According to DFT (r2SCAN), an Y-on-In substitution (YIn) in monoclinic ordered In0.125Al0.875N in Cm (alloy with ordered site occupancies) has a Bader charge on Y for defect charge state q = 0 of 1.95 e. At the DFT (r2SCAN) level, an Y-on-Ga substitution (YGa) in GaN (gallium nitride) shows a Bader charge on Y for defect charge state q = 0 of 1.98 e. At the r²SCAN+rVV10 level, a top Y atom (originally bonded to 8 F) carrying 2 OCH3 (the surface has 2 F fewer) on YF3(010) (A = 1.66 nm² per surface cell) shows an atoms-in-molecules (AIM) Bader charge of Y of 2.38 e, a Q_Bader(ligands, total) of -1.47 e, a Δz(Y), outward positive of 0.02 angstrom, a length of the shortest bond between Y and a surface atom of 2.27 angstrom and a number of remaining Y–surface bonds of 6. According to DFT (r2SCAN), an Y-on-Ga substitution (YGa) in rhombohedral ZnInGaO4 (indium gallium zinc oxide) in R3m has a Bader charge on Y for defect charge state q = 0 of 2.19 e. At the r²SCAN+rVV10 level, a top Y atom (originally bonded to 3 O and 3 F) carrying 3 Cl (the surface has 3 F fewer) on fluorinated bixbyite Y2O3(111) with 3.1 F/nm² (A = 1.94 nm² per surface cell) (remark: a state may be metastable) shows an atoms-in-molecules (AIM) Bader charge of Y of 2.15 e, a Q_Bader(ligands, total) of -2.35 e, a Δz(Y), outward positive of 0.01 angstrom, a length of the shortest bond between Y and a surface atom of 2.16 angstrom and a number of remaining Y–surface bonds of 3.